Simulation summary

Calculations on an O vacancy with added H near the interface of amorphous Al2O3 on amorphous SiO2 (2.6 Å into the amorphous Al2O3 from interface 1) with r2SCAN (remark: one site in one model; includes a wider rearrangement of the stack; a lower structure may be missing; the passivant doesn't stay bonded at the defect; its depth differs with its charge; not checked against measurements) yield a binding energy (positive if bound) relative to interstitial H 2.1 Å into the amorphous Al2O3 (Fermi level at the VBM of amorphous Al2O3) of 0.07 eV.